Calculated properties

Within PET-OMat-S (machine-learned potential), the (110) facet of PtLaGe (I41md, no. 109) (6.1 Å film) is found to have a surface energy γ of 0.9 J m-2.